Simulation summary

| Crystal | Symmetry | Theory | Absorption of a small sphere in water (400 to 700 nm) [μm²/μm³] | Absorption of a small sphere in water (700 to 1350 nm) [μm²/μm³] |
|---|---|---|---|---|
| CaMg₂Pd₂ | I4/mmm | r²SCAN | 29 | 4.3 |